DFT results

Q: What does LDA give for layer-doped Pca21 HfO$_{2}$ (Al cation fraction 6.25%, adjacent cation planes parallel to the ab plane filled in succession, charge compensated by vacancies on 1.56% of the O sublattice) (unstrained Hf$_{30}$Al$_{2}$O$_{63}$ supercell) (remark: not checked against measurements)?
A: The cell parameter a is 5.167 Å, the b is 4.965 Å and the unit-cell dimension along the c axis is 4.989 Å.